Crystal, Symmetry, Theory, Remark, Computed band gap [eV]
AgBiF4, #141, HSE06, -, 4.78
Cm2SiI2, #164, HSE06, -, 0.00
Ba2YNi3O7, #47, HSE06, -, 0.00
CaPd5Sb2, #71, r2SCAN, -, 0.00
C7H6BFO2, #2, HSE06, -, 4.99
C8H14N4O, P-1, HSE06, -, 4.11
RbTlCo2Br8, P-1, HSE06, -, 1.75
Nd2W3O12 (neodymium tungstate), #15, r2SCAN, 4f levels left out, 4.21
CsK2CeI6, R3, HSE06, -, 4.40
Ba2CeReO6, #12, HSE06, -, 1.35
Cs3AcSb2O6, #164, HSE06, -, 4.02
GaTi5S8, #12, HSE06, -, 0.48